First-principles data

Formula & Symmetry & Functional & Remark & Magnetic moment [μB per atom] \\
\hline
FePb$_{3}$As$_{8}$O$_{24}$ & C2/m, no. 12 & r2SCAN+U+rVV10 & the magnetic order is undecided & 0.1 \\
BST50 (BaSrTi$_{2}$O$_{6}$) & Fm-3m, no. 225 & HSE06 & - & 0.0 \\
AuCsClF$_{2}$ & I4/mmm, no. 139 & r²SCAN & - & 0.0 \\
metaboric acid (HBO$_{2}$) & P4$_{1}$, no. 76 & r²SCAN & - & 0.0 \\
double perovskite IrNiSr$_{2}$O$_{6}$ & P2$_{1}$/c, no. 14 & r2SCAN+U & - & 0.0 \\
Os$_{4}$SrSi$_{4}$ & P4$_{2}$/nmc, no. 137 & r²SCAN & - & 0.0 \\
Cr$_{2}$SrAs$_{2}$ & I4/mmm, no. 139 & GGA-PBE & - & 0.0 \\
Ni$_{2}$Sm$_{4}$CaB$_{6}$ & R-3m, no. 166 & r²SCAN & 4f moments left out & 0.0 \\
Th$_{2}$PbO$_{4}$F$_{2}$ & P-3m1, no. 164 & r²SCAN & - & 0.0 \\
Cr$_{4}$FeS$_{8}$ & F-43m, no. 216 & r²SCAN & - & 0.5 \\
orthorhombic germanium monoselenide & - & rev-vdW-DF2 & - & 0.0 \\
BeNi$_{3}$Ti$_{3}$P$_{2}$ & P-62m, no. 189 & r²SCAN & - & 0.0 \\
Fe$_{2}$Y$_{5}$Te$_{2}$ & Cmcm, no. 63 & r²SCAN & - & 0.0 \\
gamma-WFe$_{2}$O$_{6}$ & - & r2SCAN+rVV10 & - & 0.0 \\
In$_{3}$Mg & R-3m, no. 166 & GGA-PBE & - & 0.0 \\
KBa2Ta3O10 & Amm2 & r²SCAN & - & 0.0 \\
TiRbPS$_{5}$ & C2/m, no. 12 & r2SCAN+rVV10 & - & 0.0 \\
sodium metaborate dihydrate (NaH$_{4}$BO$_{4}$) & C2, no. 5 & r2SCAN+rVV10 & - & 0.0 \\
PtAc$_{2}$O$_{2}$ & P-3m1, no. 164 & HSE06 & - & 0.0 \\
PdNaKF$_{6}$ & P4/nmm, no. 129 & r²SCAN & - & 0.0 \\
PtPdLiAs & P4/nmm, no. 129 & GGA-PBE & - & 0.0 \\
vanadyl hydroxide (VO(OH)$_{2}$) & C2/c, no. 15 & r2SCAN+U & the magnetic order is undecided & 0.2 \\
ZrCa$_{4}$O$_{6}$ & C2/m, no. 12 & r2SCAN+rVV10 & - & 0.0 \\
rhombohedral ZnIn2S4 & R3m & HSEsol & - & 0.0 \\
bismuth cobaltite (BiCoO$_{3}$) & Pcca, no. 54 & r²SCAN & - & 0.0 \\
MoO$_{5}$P & P4/n, no. 85 & r2SCAN+U+rVV10 & the magnetic order is undecided & 0.1 \\
Ba3Mn2Ni4P6 & I4/mmm & r²SCAN & - & 0.0 \\
InP & P42/mnm & r2SCAN+rVV10 & - & 0.0 \\
Ni3P4 & P21/c & GGA-PBE & - & 0.0 \\
TcSiB & Pnma, no. 62 & r²SCAN & - & 0.0 \\
FeCo7 & Fm-3m & r²SCAN & - & 1.9 \\
vanadium(III) bromide (VBr$_{3}$) & C2/c, no. 15 & HSE06 & - & 0.0 \\